| Formula | Symmetry | Case | Functional | Result | observed |
|---|---|---|---|---|---|
| alpha-rhombohedral B | - | - | DFT (PBEsol) | calculated band-gap energy 1.34 eV | B (phase not stated): band gap 1.55 eV (298 K) |
| CaLaCuSe₂Te | Cmcm | Mg atom occupying a Cu lattice site, 1 in 6 | HSE06 hybrid DFT | calculated largest eigenvalue gap in the neighborhood of the Fermi level 1.555 eV; calculated HOMO-LUMO gap 0.000 eV | - |